Calculated properties

| Crystal | System | Functional | Remark | Result |
|---|---|---|---|---|
| O-site vacancy in an amorphous InGaZnO4 model cooled at 270 K/ps | site average, EF at the conduction-band edge, referenced to ½O2 | HSE06 (relaxed in HSE06) | a learned potential made the glass; not checked against measurements | defect formation energy, q = +2 3.35 eV |
| adsorbed Mo(OH)Cl2 on β-phase Mo2N(001) with a mixed Mo–N termination | - | r2SCAN+rVV10//rev-vdW-DF2 | the same calculation in rev-vdW-DF2 missed its lab check; some starts fell apart, so it may be short-lived | formation energy ΔEf with respect to solid molybdenum and gaseous HCl, H2O and H2 -4.27 eV |